Simulation summary

(11-23)[1-100] STGB in hcp Hf was studied in RPBE (remark: not checked against measurements; the boundary is a wide layer), where its W_sep equals 2.85 J/m2.
the Σ43 (335)[1-10] symmetric tilt grain boundary in rock-salt TiC was studied in RPBE (remark: not checked against measurements), where its W_sep equals 4.30 J/m2.
the Σ3 (11-1)/(-1-15)[1-10] asymmetric tilt grain boundary in fcc Al was studied in PBEsol (remark: not checked against measurements; the work of separation may be too high), where its W_sep equals 1.69 J/m2.
Within PBEsol, a junction of two bcc Mo(110) electrodes separated by N at 12.5 atoms per nm² (stack given from the bottom upwards, close-packed rows aligned) (remark: the same calculation in r2SCAN missed its lab check; an idealized interface) is found to have a work of separation along the weakest cleavage plane of 3.61 J/m2.
Within PBEsol, the Σ41 (910)[001] symmetric tilt grain boundary in fcc Cu (remark: not checked against measurements; may depend on the cell's size) is found to have a W_sep of 3.06 J/m2.
Within RPBE, the (43-73) twin boundary in WC-type TaN (remark: not checked against measurements) is found to have a W_sep of 3.35 J/m2.
Within r2SCAN, the Σ5 (310)[001] symmetric tilt grain boundary in bcc W (remark: not checked against measurements) is found to have a W_sep of 5.77 J/m2.
Within PBEsol, the Σ17 [1-10](334) symmetric tilt grain boundary in CsCl-type IrAl (remark: not checked against measurements) is found to have a W_sep of 3.67 J/m2.
Within PBEsol, the Σ25 (534)[11-2] symmetric tilt grain boundary in CsCl-type RhAl (remark: not checked against measurements) is found to have a W_sep of 3.36 J/m2.
Within r2SCAN, the (332)[1-10] symmetric tilt grain boundary in WSi2 with the C11b structure (remark: not checked against measurements) is found to have a W_sep of 3.11 J/m2.
Within RPBE, the (11-25) twin grain boundary in WC-structure MoP (remark: not checked against measurements; may not be converged) is found to have a W_sep of 2.22 J/m2.
Within r2SCAN, the (211) twin grain boundary in monoclinic HfO2 (remark: not checked against measurements; may depend on the cell's size) is found to have a W_sep of 2.12 J/m2.
the [001] symmetric tilt GB Σ13(510) of fcc-Au was studied in PBEsol (remark: not checked against measurements), where its W_sep equals 1.93 J/m2.
the FCC Rh symmetric tilt GB (Σ = 51, GB plane (551), misorientation axis [1-10]) was studied in PBEsol (remark: not checked against measurements), where its W_sep equals 4.25 J/m2.
(30-32)[1-210] STGB in hcp Ru was studied in PBEsol (remark: not checked against measurements), where its W_sep equals 5.35 J/m2.
Within PBEsol, the fcc Ir(001)/O/fcc Ir(001) junction with 15.2 O atoms per nm² (stack given from the bottom upwards, close-packed rows aligned) (remark: the same calculation in r2SCAN missed its lab check; an idealized interface; the parted faces rebuild; a lower structure may exist) is found to have a work of separation along the weakest cleavage plane of 1.61 J/m2.
the C2/m CuAl(010)/C2/m CuAl(010) interface containing 7.4 × 10¹⁴ F atoms/cm² (stack given from the bottom upwards, close-packed rows aligned) was studied in PBEsol (remark: the same calculation in r2SCAN missed its lab check; an idealized interface; a lower structure may exist), where its work of separation along the weakest cleavage plane equals 1.40 J/m2.
Within r2SCAN, the (210) twin boundary in C54 TiSi2 (with a the shortest axis and c the longest) (remark: not checked against measurements) is found to have a W_sep of 2.60 J/m2.
Within RPBE, the C11b MoSi2(110) / 11.3 C atoms per nm² / C11b MoSi2(110) junction (listed from the bottom up, close-packed rows parallel) (remark: the same calculation in r2SCAN missed its lab check; an idealized interface; the parted faces rebuild; a lower structure may exist) is found to have a work of separation along the weakest cleavage plane of 2.22 J/m2.
Within PBEsol, the C49 ZrSi2(001) / 7.3 O atoms per nm² / C49 ZrSi2(001) junction (listed from the bottom up, close-packed rows parallel) (remark: the same calculation in r2SCAN missed its lab check; an idealized interface; the parted faces rebuild; a lower structure may exist) is found to have a work of separation along the weakest cleavage plane of 1.53 J/m2.
the symmetric (114)[1-10] tilt boundary of a β-Sn bicrystal was studied in PBEsol (remark: not checked against measurements; a lower structure may exist; may depend on the cell's size), where its W_sep equals 0.91 J/m2.
the Σ = 3 (441)/(225)[1-10] asymmetrical tilt boundary in CsCl-type RuAl was studied in r2SCAN (remark: not checked against measurements), where its W_sep equals 3.93 J/m2.
Within RPBE, the bcc Mo(110) / 45.5 O atoms per nm² / hcp Ru(0001) junction (listed from the bottom up, matched at 14:15 surface cells, strained by up to 1.4%, each crystal's close-packed rows turned from the last one's by 11°) (remark: the same calculation in r2SCAN missed its lab check; an idealized interface; the parted faces rebuild; a lower structure may exist) is found to have a work of separation along the weakest cleavage plane of 0.16 J/m2.
the Σ3 (110)/(114)[1-10] asymmetric tilt grain boundary in rock-salt MgO was studied in HSE06 (remark: not checked against measurements), where its W_sep equals 1.92 J/m2.
the Σ11(113)[1-10] STGB in bcc Ta was studied in r2SCAN (remark: not checked against measurements), where its W_sep equals 4.50 J/m2.
Within RPBE, the Σ17 (223)[1-10] symmetric tilt grain boundary in fluorite NiSi2 (remark: not checked against measurements; a lower structure may exist; may depend on the cell's size) is found to have a W_sep of 1.30 J/m2.
Within RPBE, the (012) twin grain boundary in MnP-structure NiSi (remark: not checked against measurements; the cut leaves faces that lie above the crystal's plain ones) is found to have a W_sep of 2.35 J/m2.
the Σ99 (557)[1-10] symmetric tilt grain boundary in rock-salt TiN was studied in PBEsol (remark: not checked against measurements), where its W_sep equals 4.20 J/m2.
the Σ33 (225)[1-10] symmetric tilt grain boundary in CsCl-type NiAl was studied in r2SCAN (remark: not checked against measurements; a lower structure may exist; may depend on the cell's size), where its W_sep equals 3.58 J/m2.
Within PBEsol, (10-14)[1-210] STGB in hcp Os (remark: not checked against measurements) is found to have a W_sep of 5.72 J/m2.
Within PBEsol, the Σ11 [1-10] (77-1)_1/(-5-57)_2 asymmetric tilt boundary in an fcc Ag bicrystal (remark: not checked against measurements; a lower structure may exist; the work of separation may be too high; may not be converged; may depend on the cell's size) is found to have a W_sep of 1.78 J/m2.
Within r2SCAN, the D022 Al3Ti(112) / 7.3 F atoms per nm² / D022 Al3Ti(112) junction (listed from the bottom up, close-packed rows parallel, the two leads twinned) (remark: this method missed its lab check; an idealized interface; a lower structure may exist) is found to have a work of separation along the weakest cleavage plane of 1.38 J/m2.